First-principles data

DFT (PBEsol) run on ordered In0.25Ga0.75P0.5As0.5 [P3m1] finished: ΔE_f = -0.28 eV per atom
DFT (r2SCAN) run on Y2CSe [P6_3/mmc] finished: ΔE_f = -1.45 eV per atom
DFT (PBEsol) run on Ti2SiO6 [P-31m] finished: ΔE_f = -2.87 eV per atom
hybrid DFT (HSE06) run on NbSi5C6 [P3m1] (remark: doubtful: it includes the strain energy of another functional's geometry) finished: ΔE_f = -0.14 eV per atom